- delafossite silver indium oxide (space group R-3m, rhombohedral), Nb dopant on an Ag site, 1 in 7: mTASK (remark: doubtful: the moment doesn't fit the electron count, so bands are partly filled on this k-mesh) calculated widest gap near the Fermi level 0.437 eV, calculated gap between filled and empty levels 0.000 eV; vs lab value: undoped AgInO2 (α, delafossite, R-3m): band gap 1.92 eV
- Ni3GaTe2 (space group P63/mmc), sheet, 2 layers: r2SCAN+rVV10 calculated band gap 0.0 eV
- ordered Ge0.75Si0.25 (space group R3m, rhombohedral), neutral missing Ge atom (site 4 of 6), 72-atom cell: r2SCAN mean outward shift of the defect site's first shell of neighbours -0.609 Å, largest shift of a host atom 2.307 Å
- Cu2HgGeS2Se2 (space group Fmm2, orthorhombic), (110) facet, 5.6 Å film: r2SCAN calculated smallest direct gap 1.181 eV
- Mg2InRu3Co6C3 (space group C2/m, monoclinic): PBEsol volume 11 Å³ per atom
- InSn3Te4 (space group P4/mmm, tetragonal), Ga dopant on a Sn site (site 1 of 2), 1 in 12: HSE06 density of states within about 0.4 eV of the Fermi level 0.228 states/eV per atom
- BaCu2S2 (space group Pnma), (001) surface, 15.3 Å film: r2SCAN+D4 (remark: doubtful: it includes the strain energy of another functional's geometry) surface energy 0.8 J/m²
- ordered In0.6Ga0.4As0.4Sb0.6 (space group R3m, rhombohedral), (11-20) facet, 4.4 Å film: HSE06 (remark: doubtful: it includes the strain energy of another functional's geometry) surface energy 0.4 J/m²
- Nb4AuZnC2 (space group P-6m2, hexagonal), neutral missing Zn atom, 32-atom cell: HSE06 density of states within about 0.4 eV of the Fermi level 0.418 states/eV per atom
- RhCu2 (space group P-3m1, trigonal), Fe dopant on a Rh site, 1 in 9: LDA (remark: doubtful) spin polarisation near the Fermi level -6.40 %, net spin moment of the cell 2.877 μB
- MgY6Ru5 (space group Immm, orthorhombic), (001) facet, 21.6 Å film: rev-vdW-DF2 density of states within about 0.2 eV of the Fermi level 0.744 states/eV per atom
- K4Ag2SbBi (space group Amm2, orthorhombic), neutral missing Bi atom, 32-atom cell: PBEsol (remark: doubtful: the moment doesn't fit the electron count, so bands are partly filled on this k-mesh) net spin moment of the cell 0.736 μB, largest spin moment on one atom 0.024 μB
- MgTaRh2 (space group I4/mmm, tetragonal), (100) facet, 8.4 Å film: rev-vdW-DF2 density of states within about 0.2 eV of the Fermi level 0.819 states/eV per atom
- ordered Mg0.4Zn0.6S (space group I-4m2, tetragonal), neutral O in an interstitial position, 50-atom cell, from the pure elements: HSE06 formation energy -0.5 eV
- Sn3Si3N8 (space group C2), neutral Sn vacancy (site 2 of 2), 28-atom cell: mBEEF net spin moment of the cell 4 μB, largest spin moment on one atom 0.593 μB
- BaMgCu2 (space group R-3m, rhombohedral): PBEsol density of states within about 0.4 eV of the Fermi level 0.528 states/eV per atom